Computed values

CuGa2PS2 (I-4m2), +4.5% uniaxial strain along [001], other dimensions held; r²SCAN; direction-averaged hole mass m_h (harmonic mean): 0.388 m_e; total energy per atom referenced to zero strain: 14.05 meV/atom; uniaxial stress (tension positive): 5.081 GPa
PbZnSe2 (I-42d, tetragonal); r²SCAN (remark: doubtful: it relaxed to a cell whose proportions differ from the given one's by over 8%); direction-averaged hole mass m_h (harmonic mean): 0.838 m_e
Mg4ZnSeTe4 (Cm, monoclinic), +1.5% equibiaxial strain in (001); LDA (remark: doubtful); direction-averaged hole mass m_h (harmonic mean): 0.372 m_e
Cd4PbS5 (R3m, rhombohedral); r²SCAN; direction-averaged hole mass m_h (harmonic mean): 1.219 m_e
InAl7As7Sb (Cm, monoclinic); PBEsol (remark: doubtful); direction-averaged hole mass m_h (harmonic mean): 0.229 m_e
C14H9I (Pnma, orthorhombic), external pressure of 3 GPa; rVV10 (remark: doubtful); direction-averaged hole mass m_h (harmonic mean): 1.972 m_e
C10H8I2N2Pt (C2/c, monoclinic), external pressure of 4 GPa; rev-vdW-DF2 (remark: doubtful); direction-averaged hole mass m_h (harmonic mean): 2.190 m_e
CdZnGeSe4 (I-4), -1.5% biaxial strain in the (001) plane; r²SCAN (remark: doubtful); direction-averaged hole mass m_h (harmonic mean): 0.344 m_e